First-principles data

When InNi3 in Pm-3m, no. 221 (-1.2% [001] uniaxial strain) is calculated with HSE, the electronic density of states near the Fermi level (within about 0.2 eV) is 0.321 states/eV per atom, the spin polarization around the Fermi energy is -3.60 %, the maximum spin magnetic moment on a single atom is 0.594 μB, the strain energy per atom is 0.540 meV/atom and the uniaxial stress (tension positive) is -0.917 GPa.
We ran HSE on Ir2Sc3YMg4 in Amm2, no. 38 (-2.25% (010) biaxial strain) and found that its electronic density of states near the Fermi level (within about 0.2 eV) is 0.315 states/eV per atom, its strain energy per atom is 4.922 meV/atom and its average in-plane stress (σxx + σyy)/2 (tensile > 0) is -1.740 GPa.
When RhNb in P2/m, no. 10 (at 12 GPa) is calculated with r²SCAN, the electronic density of states near the Fermi level (within about 0.2 eV) is 0.909 states/eV per atom.
When AlIn3Te6 in Cm, no. 8 is calculated with LDA, the electronic density of states near the Fermi level (within about 0.2 eV) is 0.317 states/eV per atom.
We ran optB88-vdW on Al2GaTi in I4/mmm, no. 139 and found that its electronic density of states near the Fermi level (within about 0.2 eV) is 0.414 states/eV per atom and its average vF is 5.049 10⁵ m/s.
When W2Ti in Fd-3m, no. 227 is calculated with HSE, the electronic density of states near the Fermi level (within about 0.2 eV) is 0.289 states/eV per atom.
When Sn3Ga2Ba in P6/mmm, no. 191 is calculated with HISS+SOC (remark: doubtful: the k-mesh, or the interpolation on it, may be too coarse), the electronic density of states near the Fermi level (within about 0.2 eV) is 0.282 states/eV per atom.
We ran SCAN on Ag3B in P6_322, no. 182 and found that its electronic density of states near the Fermi level (within about 0.2 eV) is 0.139 states/eV per atom.
We ran GGA-PBEsol on SnGe4C in I-4m2, no. 119 (+0.75% (001) biaxial strain) (remark: doubtful: the average over energy may be far from the value at the Fermi level itself, and can even change the other way) and found that its electronic density of states near the Fermi level (within about 0.2 eV) is 0.245 states/eV per atom.
When BaAg2Zn in R-3m is calculated with HSE, the electronic density of states near the Fermi level (within about 0.2 eV) is 0.460 states/eV per atom and the average vF is 7.053 10⁵ m/s.
We ran GGA-PBEsol on CuSr2 in I4/mmm, no. 139 (using the Sr2Au cell parameters) (remark: doubtful) and found that its electronic density of states near the Fermi level (within about 0.2 eV) is 0.980 states/eV per atom and its average vF is 3.893 10⁵ m/s.
We ran HSE on AlCuNiTi in P6_3mc, no. 186 and found that its electronic density of states near the Fermi level (within about 0.2 eV) is 0.439 states/eV per atom.
When Mo2Al in P-3m1 is calculated with GGA-PBEsol, the electronic density of states near the Fermi level (within about 0.2 eV) is 0.501 states/eV per atom, the average vF is 5.839 10⁵ m/s, the G_Hill is 89.49 GPa, the VRH Young's modulus is 236.2 GPa, the elastic constant C11 is 372.2 GPa and the elastic constant C12 is 178.8 GPa.
When BaAg4Sb2 in R-3m is calculated with HSE, the electronic density of states near the Fermi level (within about 0.2 eV) is 0.102 states/eV per atom, the G_Hill is 17.35 GPa, the VRH Young's modulus is 46.83 GPa, the elastic constant C11 is 106.4 GPa, the elastic constant C12 is 43.57 GPa and the elastic constant C13 is 24.10 GPa.
We ran r2SCAN+SOC on Pt2Rh in Immm, no. 71 and found that its electronic density of states near the Fermi level (within about 0.2 eV) is 1.723 states/eV per atom.
We ran HSE on Al2Ag2Mg in C2/m, no. 12 (+3.6% (001) biaxial strain) and found that its electronic density of states near the Fermi level (within about 0.2 eV) is 0.197 states/eV per atom and its average in-plane stress (σxx + σyy)/2 (tensile > 0) is 4.219 GPa.